Calculated properties

| Formula | Space group | System | Functional | Result |
|---|---|---|---|---|
| tetragonal La2Ir3AgGa4 | P-4m2, no. 115 | neutral point defect La(Ga) (site 2 of 3), 30-atom cell | optB88-vdW | density of states within about 0.4 eV of the Fermi level 0.625 states/eV per atom |
| monoclinic VMoPt4Si6 | Pm, no. 6 | neutral point defect N(i), 24-atom cell | r2SCAN | density of states within about 0.4 eV of the Fermi level 0.205 states/eV per atom; spin polarisation near the Fermi level 6.03 %; net spin moment of the cell 0.753 μB; largest spin moment on one atom 0.554 μB |